Computed values

Measurements on bulk BaMoO4 (scheelite, I41/a) find an optical gap of 4.3 eV (powder, solid-state synthesis at 900 C, crystallite size 154 nm, UV-Vis absorption). We ran DFT-HSE06 on the (0 0 1) surface plane of BaMoO4 (P2_1/m, no. 11) (7.5 Å film) and found that its calculated direct band gap is 5.969 eV.

We ran DFT-PBEsol on the (101) surface of Sc2RuZn2 (I4/mmm) (6.3 Å film) and found that its surface energy is 1.72 J/m^2.

When Ge substituting for Si in Mg2Si (Pnma) (1 in 16) is calculated with DFT (LDA) (remark: doubtful: it includes the strain energy of another functional's geometry), the substitution energy E_sub is -0.40 eV.

When Bi2S3O12 (C2/c, no. 15) is calculated with DD-RSH-CAM, the calculated max. energy gap near EF is 7.931 eV and the calculated ε(lowest unoccupied) − ε(highest occupied) is 7.931 eV.

When a neutral Al-site vacancy (V_Al) (site 4 of 4) in Sc3HfAl8 (Cm, no. 8) (36-atom cell, from the pure elements) is calculated with r2SCAN+D3(BJ)+SOC (remark: doubtful: it includes the strain energy of another functional's geometry), the ΔEf is 2.37 eV.

We ran DFT-PBEsol on the (100) surface of Ti2Pd3 (Cmcm) (7.0 Å film) and found that its surface energy is 2.11 J/m^2.

We ran DFT (LDA) on Ti4CrAlN2 (P-6m2) (remark: doubtful: the run may have ended in a false, metastable or unconverged electronic or spin state) and found that its density of electronic states g(E) within roughly 0.4 eV on either side of the Fermi level is 0.920 states/eV per atom and its maximum site-projected spin moment is 0.000 μB.

When the (100) surface of SrZnIn2Sn (I4mm) (4.7 Å film) is calculated with HSE12s, the vacuum work function is 3.95 eV.

We ran DFT-PBEsol on a film, in (100) orientation, of MgCdZn4O6 (about 13 Å thick ({001} on the underlying tetragonal axes)) and found that its ionization potential (IP) is 5.50 eV.

When a neutral Cl-site vacancy (V_Cl) in LuH2O2Cl (P2_1/m, no. 11) (24-atom cell, from the pure elements) is calculated with DFT-PBEsol, the ΔEf is 4.32 eV.

We ran DFT-PBEsol on In at the Ge position (In_Ge) in stannite Cu2ZnGeS4 (1 in 5) and found that its substitution energy E_sub is -0.20 eV.

When Ca at the Y position (Ca_Y) in Y2Mo2O7 pyrochlore (1 in 8) is calculated with DFT-HSE06, the substitution energy E_sub is 1.12 eV.

We ran r2SCAN+D3(BJ) on Sb substituting for Te (site 1 of 4) in PtSTe (Pm) (1 in 8) and found that its substitution energy E_sub is -0.12 eV.

When the (1 1 0) surface plane of laurionite-type SrHOI (9.2 Å film) is calculated with vdW-DF-cx (remark: doubtful: it includes the strain energy of another functional's geometry), the surface energy is 0.61 J/m^2.

We ran DFT-PBEsol on a neutral Mo-on-Ta antisite defect (Mo_Ta) (next to 1 Mo, 2 Ta and 5 W) in Ta2W4Mo (Cm, no. 8) (28-atom cell) and found that its density of electronic states g(E) within roughly 0.4 eV on either side of the Fermi level is 0.433 states/eV per atom.

We ran SCAN on the (110) surface of GaAl2P3 (Cmc21) (7.6 Å film) and found that its electron affinity (EA) is 3.77 eV.

When Sr3Rh7Cu2 (C2/m) is calculated with DFT-r2SCAN, the lattice parameter a is 9.311 angstrom, the unit-cell parameter b is 5.376 angstrom and the lattice parameter c is 9.060 angstrom.

We ran DFT-PBEsol on Ni at the Al position (Ni_Al) in Ga3AlSb4 (Pm, no. 6) (1 in 4) (remark: doubtful) and found that its substitution energy E_sub is 1.12 eV.

We ran DFT (LDA) on PdPt3Ge2 (Pmc2_1, no. 26) and found that its density of electronic states g(E) within roughly 0.4 eV on either side of the Fermi level is 0.209 states/eV per atom.

We ran r2SCAN+rVV10+SOC on Br at the Se position (Br_Se) (site 2 of 3) in HfSn3S5Se3 (Cm, no. 8) (1 in 6) (remark: doubtful: it includes the strain energy of another functional's geometry) and found that its substitution energy E_sub is -0.52 eV.

When the (1 0 0) surface plane of GaAlSb2 (Pmn2_1, no. 31) (13.0 Å film) is calculated with HSEsol+SOC, the electron affinity (EA) is 3.83 eV.

When Ag substituting for Hf in tetragonal SrHfO3 (I4/mcm) (1 in 6) is calculated with DFT-r2SCAN, the lattice parameter a is 5.741 angstrom, the lattice parameter c is 8.203 angstrom, the average distance from the dopant site to its 6 nearest neighbors is 2.077 angstrom and the volume change per atom is -0.499 %.

When the (10-11) surface plane of Y4SeS2 (R-3m, no. 166) (6.6 Å film) is calculated with DFT-HSE06 (remark: doubtful: it includes the strain energy of another functional's geometry), the surface energy is 1.08 J/m^2.

When a neutral Si-on-Ge antisite defect (Si_Ge) (site 5 of 5) in Ge5Si3 (Pm, no. 6) (32-atom cell) is calculated with GW (G0W0 from HSE06), the calculated max. energy gap near EF is 0.843 eV and the calculated ε(lowest unoccupied) − ε(highest occupied) is 0.843 eV.

We ran DFT-r2SCAN on the (0 0 1) surface plane of AuAg4 (I4/mmm, no. 139) (10.3 Å film) (remark: doubtful) and found that its vacuum work function is 4.10 eV.

When Y3PtZn2 (P-3m1, no. 164) is calculated with r2SCAN+SOC, the formation enthalpy is -0.71 eV atom⁻¹.

When Al2Mo3W2 (R-3m, no. 166) is calculated with PET-OMat-S (machine-learned potential), the Debye temperature (elastic) is 363.2 K.

We ran EAM (force field) on MoW3Pt8 (Immm, no. 71) and found that its atomic volume is 16.5 Å³ per atom.

When Ca at the Pt position (Ca_Pt) in Pt3In2 (P6_3/mmc, no. 194) (1 in 24) is calculated with DFT-HSE06, the density of electronic states g(E) within roughly 0.4 eV on either side of the Fermi level is 0.206 states/eV per atom.

We ran r2SCAN+SOC on SrRuSn3 (I4mm, no. 107) and found that its density of electronic states g(E) within roughly 0.2 eV on either side of the Fermi level is 0.677 states/eV per atom.

When Hg at the Au position (Hg_Au) in AuAg3 (I4/mmm, no. 139) (1 in 8) is calculated with DFT-HSE06 (remark: doubtful), the substitution energy E_sub is -0.02 eV.

When the (0 0 1) surface plane of HfTi5In6 (Immm, no. 71) (19.0 Å film) is calculated with r2SCAN+SOC, the density of electronic states g(E) within roughly 0.2 eV on either side of the Fermi level is 0.862 states/eV per atom.